At the r2SCAN+SOC level, a neutral Ba$_{Sr}$ center in BaSrZn$_{2}$ (R3m, #160) (28 atoms per supercell) shows a D(E) averaged from about 0.4 eV below to about 0.4 eV above E$_{F}$ of 0.936 states/eV per atom. According to DFT (r2SCAN), a neutral Al vacancy in LaZn2Al2 (I4/mmm) (25-atom cell) has a D(E) averaged from about 0.4 eV below to about 0.4 eV above E$_{F}$ of 0.358 states/eV per atom. According to HSE06+D3(BJ), a neutral H$_{i}$ center in HfTaTi$_{2}$Se$_{8}$ (Cm, #8) (36 atoms per supercell) has a D(E) averaged from about 0.4 eV below to about 0.4 eV above E$_{F}$ of 0.304 states/eV per atom. According to DFT-PBEsol, Cd substituting for Pt in Pt2Si3 (P63/mmc) (1 in 12) has a D(E) averaged from about 0.4 eV below to about 0.4 eV above E$_{F}$ of 0.289 states/eV per atom.